First-principles data

With HISS, we obtain for rhombohedral AlGa₃P₃As (space group R3m, No. 160) a calculated VBM–CBM gap of 2.43 eV.
Calculations on monoclinic Ba₂SrTl₃S₃Cl₃ (space group Cm, No. 8) with r²SCAN+rVV10 yield a Sr–neighbour distance averaged over the 6 closest atoms of 2.941 Å and a Ba–neighbour distance averaged over the 6 closest atoms of 3.095 Å.